First-principles data

We ran DFT-r2SCAN on CrHgO2 [R-3m, rhombohedral] and found that its net magnetization is 0.6 Bohr magnetons per atom.

We ran MGGAC on MgCr2O4 [Fd-3m] (remark: not the ground state) and found that its net magnetization is 0.9 Bohr magnetons per atom.

We ran DFT-PBEsol on AlCr [Fd-3m, cubic] and found that its net magnetization is 0.0 Bohr magnetons per atom.

When CrO2Sr [P4/mmm, tetragonal] (under biaxial strain of -1% in the (100) plane) is calculated with DFT-HSE06, the net magnetization is 0.0 Bohr magnetons per atom.

When CoPt4Ru2Ti [P4/mmm, tetragonal] is calculated with HISS (remark: not the ground state), the net magnetization is 0.8 Bohr magnetons per atom.

We ran DFT-r2SCAN on C12H16Cl2CuN4O8 [P-1, triclinic] and found that its net magnetization is 0.0 Bohr magnetons per atom.

We ran DFT-PBEsol on CoCu8Fe [Cmmm, orthorhombic] and found that its net magnetization is 0.4 Bohr magnetons per atom.

We ran DFT (LDA) on Al2CoMnPd2Ti2 [P-4m2, tetragonal] (remark: doubtful) and found that its net magnetization is 0.0 Bohr magnetons per atom.

We ran rev-vdW-DF2 on Cu2Te3V [P21/m, monoclinic] and found that its net magnetization is 0.2 Bohr magnetons per atom.

We ran WC on CoHfMnPt [Pmmm, orthorhombic] and found that its net magnetization is 0.9 Bohr magnetons per atom.

When Hf2Te6V [C2/m, monoclinic] is calculated with HSE06+D3(BJ), the net magnetization is 0.2 Bohr magnetons per atom.

We ran DFT-PBEsol on CrTi2MoN4 [R3m] (on the lattice of CrTi2ZrN4) and found that its net magnetization is 0.2 Bohr magnetons per atom.

We ran DFT-HSE06 on Fe7GaN2 [P4/mmm, tetragonal] and found that its net magnetization is 1.7 Bohr magnetons per atom.

When KRuO3 [P21/m] is calculated with TPSS, the net magnetization is 0.2 Bohr magnetons per atom.

When F6Ga4Ni3O6 [I-43m, cubic] is calculated with DFT-r2SCAN, the net magnetization is 0.1 Bohr magnetons per atom.

When Co3Fe3Ni2 [P4mm, tetragonal] is calculated with DFT-r2SCAN, the net magnetization is 1.9 Bohr magnetons per atom.